DFT results

At the DFT (PBEsol) level, the (110) surface of Ni2AuSn [Fm-3m] (6.5 Å film) shows a mean distance to the nearest neighbour of 2.594 Å, a distance between the film's outermost nuclei of 4.556 Å and a shortest distance between two atoms of 2.551 Å.